DFT results

Q: What does DFT (PBEsol) give for the (110) surface of YScInAl (space group F-43m) (12.5 Å film)?
A: The calculated VBM–CBM gap is 0.0 eV.